Calculated properties

| formula | space group | system | theory | calculated band gap [eV] | expt. |
|---|---|---|---|---|---|
| Y₂HfN₂S₂ | No. 139 | in the La₂HfN₂S₂ lattice | HSE06 | 1.9 | - |
| B1 aluminum nitride | - | uniaxial [001] strain of -0.75% | HSE06 | 6.0 | unstrained AlN (hexagonal, P63mc): band gap 6.0 eV |
| Hg₅CrNi₂O₈ | No. 123 | - | LDA | 0.0 | - |
| ordered Cd₀.₅Zn₀.₅Te | No. 160 | -3% equibiaxial strain in (0001) | PBEsol | 0.7 | - |